1. lanthanum- and silicon-doped Pca2_1 ZrO2 with the two dopants on 6.25% and 3.12% of the cation sites respectively and 1.56% of the O sites vacant for charge compensation, stress-free, one quasi-random Zr29La2SiO63 cell: r²SCAN (remark: the polar phase is strongly distorted) mean strain-clamped static permittivity, electronic plus ionic 32.1, εa at fixed strain (static, long axis) 27.0, ε22^S (static) 32.7, static dielectric constant parallel to the polarization axis c at constant strain 36.5
2. t-ZrO2:Ga (P42/nmc) with 6.25% Ga on the cation sublattice and 1.56% charge-compensating V_O on the O sublattice, clamped to the polar phase's (111) plane at +1% biaxial strain, in its own lowest orientation, one quasi-random Zr30Ga2O63 cell: GGA-PBEsol (remark: the same calculation in r2SCAN+rVV10 missed its lab check) mean strain-clamped static permittivity, electronic plus ionic 52.3, static κ normal to the film at fixed strain, fourfold axis about 55° off the film normal 38.2, smallest principal component of the clamped static dielectric tensor 20.6, intermediate principal component of the static permittivity tensor (clamped) 51.5, largest principal low-frequency dielectric constant, clamped (fixed strain) 84.9
3. polar orthorhombic (Pca21) Hf0.5Zr0.5O2 with Al on 12.5% of the cation sites and F on 6.25% of the anion sites, stress-free, one quasi-random Hf14Zr14Al4O60F4 cell: GGA-PBEsol (remark: a more distorted form of the stress-free polar phase is lower) mean strain-clamped static permittivity, electronic plus ionic 25.5, εa at fixed strain (static, long axis) 20.4, ε22^S (static) 25.6, static dielectric constant parallel to the polarization axis c at constant strain 30.6
4. polar Pca2₁ orthorhombic ZrO2, (111) film at 0% biaxial strain: r2SCAN+rVV10 (remark: not checked against measurements) mean strain-clamped static permittivity, electronic plus ionic 25.0, static dielectric constant perpendicular to the film plane at constant strain 25.1, direction-averaged optical permittivity 5.06, εa at fixed strain (static, long axis) 21.4, ε22^S (static) 26.9, static dielectric constant parallel to the polarization axis c at constant strain 26.7
5. P21/c HfO2 co-doped with 6.25% Nb on the cation sublattice and 3.12% N on the anion sublattice, stress-free, one quasi-random Hf30Nb2O62N2 cell: GGA-PBEsol mean strain-clamped static permittivity, electronic plus ionic 19.2, smallest principal component of the clamped static dielectric tensor 15.4, intermediate principal component of the static permittivity tensor (clamped) 20.4, largest principal low-frequency dielectric constant, clamped (fixed strain) 22.0
6. Hf0.5Zr0.5O2 (polar orthorhombic Pca2₁) doped with Al on 6.25% of the cation sublattice and charge-balanced by vacancies on 1.56% of O sites, (001) film at 0% biaxial strain, one quasi-random Hf15Zr15Al2O63 cell: r2SCAN+rVV10 (remark: not checked against measurements) mean strain-clamped static permittivity, electronic plus ionic 25.3, static dielectric constant perpendicular to the film plane at constant strain 30.1, direction-averaged optical permittivity 4.79, εa at fixed strain (static, long axis) 20.2, ε22^S (static) 25.6, static dielectric constant parallel to the polarization axis c at constant strain 30.1
7. HfO2 (polar orthorhombic Pca2₁) doped with Al on 12.5% of the cation sublattice and charge-balanced by vacancies on 3.12% of O sites, (001) film at +2% biaxial strain, one quasi-random Hf28Al4O62 cell: GGA-PBEsol (remark: not checked against measurements; a more distorted form of the stress-free polar phase is lower) mean strain-clamped static permittivity, electronic plus ionic 26.3, static dielectric constant perpendicular to the film plane at constant strain 29.3, direction-averaged optical permittivity 4.85, εa at fixed strain (static, long axis) 21.1, ε22^S (static) 28.5, static dielectric constant parallel to the polarization axis c at constant strain 29.3
8. perovskite (SrTiO3)_8 containing 2 Sr-site Y and 2 Ti-site Al, one quasi-random cell, stress-free, space group P1, pseudocubic axes a ≤ b ≤ c, single domain at 0 K and fixed strain: GGA-PBEsol (remark: the same calculation in r2SCAN+rVV10 missed its lab check; the cell is polar, so this may be a frozen ferroelectric's response; omits the quantum motion that keeps real SrTiO3 non-polar) mean static relative permittivity 83.4, static εr (E ∥ a) 102, static dielectric constant along b 78.0, zero-frequency relative permittivity for E ∥ c 69.8
9. 8-formula-unit perovskite CaTiO3 cell containing 1 Ga and 1 Nb in place of Ti atoms, lowest arrangement found, stress-free, space group P1, pseudocubic axes a ≤ b ≤ c, single domain at 0 K and fixed strain: GGA-PBEsol (remark: the same calculation in r2SCAN+rVV10 missed its lab check; functionals disagree on how polar it is; the cell is polar, so this may be a frozen ferroelectric's response; r2SCAN+rVV10 overestimates undoped CaTiO3's permittivity) mean static relative permittivity 180, static εr (E ∥ a) 114, static dielectric constant along b 318, zero-frequency relative permittivity for E ∥ c 107
10. calcium-doped Hf0.5Zr0.5O2, monoclinic P21/c polymorph, 3.12% cation-site substitution, 1.56% of O sites vacant as compensation, clamped to the polar phase's (001) plane at +3% biaxial strain, in its own lowest orientation, one quasi-random Zr16Hf15CaO63 cell: r2SCAN+rVV10 (remark: not checked against measurements) mean strain-clamped static permittivity, electronic plus ionic 18.7, low-frequency clamped dielectric constant normal to the film, long and twofold axes in-plane 20.5, direction-averaged optical permittivity 4.65, smallest principal component of the clamped static dielectric tensor 16.0, intermediate principal component of the static permittivity tensor (clamped) 19.7, largest principal low-frequency dielectric constant, clamped (fixed strain) 20.6
11. t-ZrO2:Ag (P42/nmc) with 6.25% Ag on the cation sublattice and 4.69% charge-compensating V_O on the O sublattice, stress-free, one quasi-random Zr30Ag2O61 cell: r2SCAN+rVV10 (remark: this method missed its lab check; functionals disagree widely) mean strain-clamped static permittivity, electronic plus ionic 54.4, smallest principal component of the clamped static dielectric tensor 21.6, intermediate principal component of the static permittivity tensor (clamped) 49.1, largest principal low-frequency dielectric constant, clamped (fixed strain) 92.5
12. tetragonal (P42/nmc) Hf0.5Zr0.5O2 with Y on 6.25% of the cation sites and compensating vacancies on 1.56% of the O sites, clamped to the polar phase's (111) plane at -1% biaxial strain, in its own lowest orientation, one quasi-random Hf15Zr15Y2O63 cell: GGA-PBEsol (remark: the same calculation in r2SCAN+rVV10 missed its lab check; the tetragonal cell is distorted, and is tetragonal only on average) mean strain-clamped static permittivity, electronic plus ionic 33.2, static κ normal to the film at fixed strain, fourfold axis about 55° off the film normal 32.4, smallest principal component of the clamped static dielectric tensor 22.2, intermediate principal component of the static permittivity tensor (clamped) 36.0, largest principal low-frequency dielectric constant, clamped (fixed strain) 41.5